Simulation summary

DFT-PBE predicts that CrAsO4 (I-4) (on the lattice of AlAsO4) (remark: without LO-TO splitting) has a highest Γ-point phonon frequency of 736 1/cm.